Calculated properties

Q: What does r2SCAN+rVV10 give for the neutral O vacancy (V<sub>O</sub>) (site 1 of 7) in monoclinic LiCrP<sub>2</sub>O<sub>7</sub> (#4) (44-atom cell)?
A: The net spin magnetic moment per cell is 12 μB and the largest atomic spin magnetic moment is 2.618 μB.

Q: What does r²SCAN give for the neutral Li vacancy (V<sub>Li</sub>) (next to 4 Li and 4 Sb) in cubic Li<sub>2</sub>PdSb (#216) (32-atom cell, from the pure elements)?
A: The formation energy is 0.98 eV.

Q: What does MACE-MPA-0 (machine-learned potential) give for the (100) surface of Nb2Au (P4/nmm) (6.7 Å film)?
A: The E<sub>surf</sub> is 1.88 J m-2.

Q: What does HSE give for a Mg atom occupying a Ru lattice site (Mg<sub>Ru</sub>) in WC-type RuB (1 in 18)?
A: The ΔE<sub>sub</sub> is 2.78 eV.

Q: What does SevenNet-0 (machine-learned potential) give for tetragonal Zn<sub>4</sub>SiGeO<sub>8</sub> (#82)?
A: The K<sub>0</sub> is 122 GPa.

Task: estimate the MS-PBEl result for tetragonal ThOsSi<sub>3</sub>(100) (#107) (6.3 Å film) (remark: doubtful: it includes the strain energy of another functional's geometry).
Answer: E<sub>surf</sub> 1.60 J m-2

Task: estimate the HSE result for the neutral P vacancy (V<sub>P</sub>) (10-fold site) in triclinic Ni<sub>12</sub>P<sub>5</sub> (#2) (34-atom cell) (remark: doubtful: the average over energy may be far from the value at the Fermi level itself, and can even change the other way).
Answer: density of states N(E) averaged over approximately E<sub>F</sub> ± 0.4 eV 0.301 states/eV per atom

Task: estimate the HSE result for an Al atom occupying a Pt lattice site (Al<sub>Pt</sub>) in tetragonal MgPtIn<sub>4</sub> (#140) (1 in 4) (remark: doubtful: it includes the strain energy of another functional's geometry).
Answer: ΔE<sub>sub</sub> 2.29 eV

Q: What does r²SCAN give for a sheet of Pt2S3Se?
A: The VBM depth below vacuum is 6.35 eV.

Q: What does r2SCAN+SOC give for the (001) surface of WP4 (C2/c) (5.4 Å film)?
A: The E<sub>surf</sub> is 1.09 J m-2.

Task: estimate the r²SCAN result for the (100) surface of MgAu8Ga2 (C2/m) (14.2 Å film) (remark: doubtful: it includes the strain energy of another functional's geometry).
Answer: E<sub>surf</sub> 0.71 J m-2

Q: What does r2SCAN+D3(BJ) give for monoclinic InGa<sub>2</sub>P<sub>3</sub>(100) (#12) (17.9 Å film)?
A: The VBM depth below vacuum is 4.79 eV.

Q: What does GGA-PBEsol give for tetragonal Fe<sub>4</sub>NiPt<sub>3</sub> (#139)?
A: The formation energy is -0.16 eV per atom.

Q: What does SCAN+rVV10 give for a Sr atom occupying a Ba lattice site (Sr<sub>Ba</sub>) in tetragonal Ba<sub>2</sub>CuN<sub>2</sub> (#139) (1 in 10)?
A: The density of states N(E) averaged over approximately E<sub>F</sub> ± 0.4 eV is 0.590 states/eV per atom.

Task: estimate the r2SCAN+SOC result for hexagonal VW<sub>2</sub>CN<sub>2</sub> (#187).
Answer: density of states N(E) averaged over approximately E<sub>F</sub> ± 0.4 eV 0.336 states/eV per atom

Task: estimate the r²SCAN result for a (100) film of Zr2AlSi2 (about 8 Å thick (on the ordered crystal's own axes), with Sn for the outermost Al).
Answer: work function 4.25 eV

Q: What does r²SCAN give for monoclinic Au<sub>6</sub>Ag<sub>5</sub>Ge (#12)?
A: The formation energy is 0.00 eV per atom.

Task: estimate the rev-vdW-DF2 result for Si substituting for Sb in BiSbTe (Pnma) (1 in 8).
Answer: ΔE<sub>sub</sub> 1.07 eV

Q: What does HSE give for neutral Ti on the Au site (Ti<sub>Au</sub>) in cubic Ti<sub>3</sub>AuH<sub>3</sub> (#223) (28-atom cell)?
A: The density of states N(E) averaged over approximately E<sub>F</sub> ± 0.4 eV is 0.286 states/eV per atom.

Q: What does r²SCAN give for a P atom occupying a N lattice site (P<sub>N</sub>) (site 2 of 7) in monoclinic HfZr<sub>5</sub>TiN<sub>7</sub> (#8) (1 in 21)?
A: The ΔE<sub>sub</sub> is 2.63 eV.

Task: estimate the HSE result for an Y atom occupying a Sc lattice site (Y<sub>Sc</sub>) in rock-salt ScS (#225) (1 in 27).
Answer: density of states N(E) averaged over approximately E<sub>F</sub> ± 0.4 eV 0.402 states/eV per atom

Task: estimate the HSE result for hexagonal Ca<sub>2</sub>Mg<sub>3</sub>Zn (#194) (remark: doubtful: it includes the strain energy of another functional's geometry).
Answer: formation energy -0.14 eV per atom

Q: What does r2SCAN+rVV10 give for the (110) surface of ScIrCoSn (F-43m) (4.4 Å film)?
A: The magnetization M is 0.24 μ_B/atom.

Q: What does GGA-PBEsol give for orthorhombic Zr<sub>8</sub>CrFe<sub>2</sub>Pt (#21)?
A: The V/N is 18.7 Å^3/atom.

Q: What does MS0 give for a N atom occupying a P lattice site (N<sub>P</sub>) in monoclinic In<sub>5</sub>P<sub>2</sub>As<sub>3</sub> (#5) (1 in 6) (remark: doubtful: it includes the strain energy of another functional's geometry)?
A: The ΔE<sub>sub</sub> is 1.44 eV.

Q: What does r2SCAN+SOC give for As substituting for Ge in BaAuAl2Ge (I4mm) (1 in 5)?
A: The density of states N(E) averaged over approximately E<sub>F</sub> ± 0.4 eV is 0.297 states/eV per atom.

Task: estimate the HSE result for monoclinic In<sub>3</sub>Al<sub>2</sub>NP<sub>4</sub> (#8).
Answer: shortest nearest-neighbor distance 1.873 Å

Task: estimate the r2SCAN+D3(BJ) result for orthorhombic SbPS<sub>3</sub> (#31) (remark: doubtful: the cell and its end members may not have kept one structure).
Answer: Sb<sub>2</sub>S<sub>3</sub>–P<sub>2</sub>S<sub>3</sub> mixing energy (Pnma endmembers as reference) 51.96 meV/atom

Task: estimate the optPBE-vdW result for a Cd atom occupying an In lattice site (Cd<sub>In</sub>) in tetragonal YScInAl (#99) (1 in 8).
Answer: density of states N(E) averaged over approximately E<sub>F</sub> ± 0.4 eV 0.634 states/eV per atom

Task: estimate the GGA-PBEsol result for a S atom occupying a P lattice site (S<sub>P</sub>) in hexagonal PdWP<sub>2</sub> (#194) (1 in 16).
Answer: ΔE<sub>sub</sub> 0.06 eV

Q: What does rev-vdW-DF2 give for a vanadium atom occupying a W lattice site (next to 6 Te) in hexagonal WMoSeTe<sub>3</sub> (#187) (1 in 6) (remark: doubtful: the moment doesn't fit the electron count, so bands are partly filled on this k-mesh)?
A: The net spin magnetic moment per cell is 0.621 μB and the largest atomic spin magnetic moment is 0.323 μB.

Q: What does r2SCAN+D3(BJ) give for the (111) surface of Rb2ReCl6 (Fm-3m) (11.5 Å film) (remark: not the ground state)?
A: The largest atomic spin magnetic moment is 2.050 μB.